Calculated properties

[HSE06 on r2SCAN geometries] InGaZnO₄ with an amorphous structure, Zn atom (bonded to 5 O; 3.12 Å from the defect) at interstitial H (charge -1; as H on metal; nearest metals Zn at 1.8 Å, Ga at 1.8 Å, In at 2.1 Å, In at 2.7 Å and Zn at 3.1 Å) (remark: such values missed their lab check; a learned potential made the glass; usually not the lowest form at this charge): ⁶⁷Zn C_Q = 11.3 MHz